Computed values

Task: estimate the rev-vdW-DF2 result for Ge6TiTe8 [R-3].
Answer: calculated band gap 0.52 eV

Task: estimate the mBEEF result for Pt2Ir3Al5 [P4/mmm] (on the lattice of Pt2Ni3Al5).
Answer: calculated band gap 0.00 eV

Task: estimate the DFT-HSE06 result for HgInGa4Se8 [P-42m] (-0.5% biaxial strain in the (001) plane).
Answer: calculated band gap 0.00 eV

Q: What does HSE06+D3 give for CClN [I4mm]?
A: The calculated band gap is 7.12 eV.